{"formula": "VRaSeS₂", "sg": "Amm2", "xc": "r²SCAN+rVV10", "formation energy from the elements [eV per atom]": -1.6}
{"formula": "RbLiPb2I6", "sg": "R3", "xc": "r²SCAN+rVV10", "formation energy from the elements [eV per atom]": -1.0}
{"formula": "Rh₂HfSc", "sg": "Fm3̄m", "xc": "r²SCAN", "formation energy from the elements [eV per atom]": -1.0}
{"formula": "Al₃Pt₂Sr₄", "sg": "C2/m", "xc": "r²SCAN", "formation energy from the elements [eV per atom]": -0.6}
{"formula": "Sn₄Rh₂Mg", "sg": "R3̄m", "xc": "r²SCAN", "formation energy from the elements [eV per atom]": -0.4}
{"formula": "Ac₂TeSF₂", "sg": "P3̄m1", "xc": "r²SCAN", "formation energy from the elements [eV per atom]": -3.3}
{"formula": "Al₂FeNb₆", "sg": "P6̄2m", "xc": "r²SCAN", "formation energy from the elements [eV per atom]": -0.1}
{"formula": "NpMgKCl₆", "sg": "P3̄1c", "xc": "r²SCAN+rVV10", "formation energy from the elements [eV per atom]": -2.3}
{"formula": "C15H19CoO", "sg": "P-1", "xc": "r²SCAN+rVV10", "formation energy from the elements [eV per atom]": -0.1}
{"formula": "PtBaGeSi₂", "sg": "I4mm", "xc": "r²SCAN", "formation energy from the elements [eV per atom]": -0.7}
{"formula": "CuPmPBr", "sg": "R3̄m", "xc": "r²SCAN+rVV10", "formation energy from the elements [eV per atom]": -1.4}
{"formula": "W3Al8", "sg": "C2/m", "xc": "r²SCAN", "formation energy from the elements [eV per atom]": -0.2}
{"formula": "Co₄Ba₂Ge₃As", "sg": "Amm2", "xc": "r²SCAN", "formation energy from the elements [eV per atom]": -0.4}
{"formula": "Np₂CeCa₃P₆", "sg": "C2/m", "xc": "r²SCAN", "formation energy from the elements [eV per atom]": -1.4}
{"formula": "AlIn₄Y₅", "sg": "P4/mmm", "xc": "r²SCAN", "formation energy from the elements [eV per atom]": -0.6}
{"formula": "Sb₂CNH₃F₁₄", "sg": "P2₁/m", "xc": "r²SCAN+rVV10", "formation energy from the elements [eV per atom]": -2.0}